HSEsol run on Mg14InSn (P4/mmm), Cd_Mg defect (site 2 of 5), 1 in 28 finished: electronic DOS in a window of about ±0.4 eV centered on the Fermi energy = 0.345 states/eV per atom
DFT-r2SCAN run on V2Rh3 (Immm), (010) surface, 3.6 Å film (remark: doubtful: it includes the strain energy of another functional's geometry) finished: E_surf = 2.2 J m-2
WC run on K2H2FeOF5 (C2/c), Ca_K defect, 1 in 8 finished: calculated largest eigenvalue gap in the neighborhood of the Fermi level = 1.486 eV, calculated energy gap between occupied and unoccupied states = 0.000 eV
DFT-HSE06 run on LiAg3Cl4 (I-42m), (100) face, 11.6 Å film finished: ionization potential = 8.2 eV
AM05 run on Hf3ZrRe8 (P3m1) finished: calculated electronic band gap = 0.0 eV
r2SCAN+rVV10 run on rhombohedral LaNiO3, Ru_Ni defect, 25% Ru finished: electronic DOS in a window of about ±0.4 eV centered on the Fermi energy = 0.232 states/eV per atom, electron spin polarization in an energy window around EF = -27.59 %, total spin moment per cell = 7.659 Bohr magnetons, largest on-site spin moment = 1.700 Bohr magnetons
DFT-PBEsol run on Sc3Hf2Sb3 (P63/mcm), In_Sb defect, 1 in 12 finished: electronic DOS in a window of about ±0.4 eV centered on the Fermi energy = 0.673 states/eV per atom
MACE-MPA-0+D3(BJ) (machine-learned potential) run on Al3GaGe2O10 (Cm) finished: shear sound speed (polycrystalline) = 4.470 km s⁻¹, Debye temperature (elastic) = 684.1 K
DFT-r2SCAN run on Ti5Si3 (P63/mcm), Co substituting for Si, 1 in 12 finished: lattice parameter along the a axis = 7.428 angstrom, lattice parameter c = 5.116 angstrom, average distance from the dopant site to its 11 nearest neighbors = 2.668 angstrom, relative change in volume per atom = -0.473 %
DFT-PBEsol run on Zr2N2Te (P-3m1), Hf substituting for Zr, 1 in 12 finished: electronic DOS in a window of about ±0.4 eV centered on the Fermi energy = 0.133 states/eV per atom
HSE03 run on InHBr (C2/m), (001) surface, 17.9 Å film finished: calculated electronic band gap = 2.6 eV
PET-MAD-S 1.6 (machine-learned potential) run on Ti4MoBi (C2/m) finished: lowest zone-center optical phonon frequency (negative if imaginary) = 107.0 cm^-1
DFT-PBEsol run on Hf4Zr2CN5 (C2/m), (010) face, 9.6 Å film finished: electronic DOS in a window of about ±0.2 eV centered on the Fermi energy = 0.373 states/eV per atom
vdW-DF3-opt1 run on LaScHfPt2 (I-4m2), Zr_Hf defect, 20% Zr finished: electronic DOS in a window of about ±0.4 eV centered on the Fermi energy = 0.828 states/eV per atom
DFT-HSE06 run on AuSnAs (P1), neutral Sn vacancy, 36-atom cell finished: calculated energy gap between occupied and unoccupied states = 0.000 eV
DFT-r2SCAN run on Nb14RuPt (Cmmm), neutral V_Nb defect (site 6 of 6), 32-atom cell finished: average outward relaxation of the first-neighbor shell around the defect = -0.031 angstrom, maximum change in position of a host atom = 0.144 angstrom